Simulation summary

Crystal  System  Theory  Remark  Isotropic component of the ⁹¹Zr hyperfine tensor [MHz]
monoclinic zirconium(IV) oxide  N_O–Hf_Zr pair, charge +2, spin 1/2, on the O site with 3 Zr at a mean 2.09 Å, about C1 symmetry, nucleus: Zr with 7 O at 2.07 to 2.31 Å, 3.15 Å from the atom with the most spin  r2SCAN on HSE06 geometries  the isotropic part is numerically unsure by about 3 MHz; the isotropic part lacks core polarization; in a test radical the isotropic part was over 25% off the all-electron value  -12.4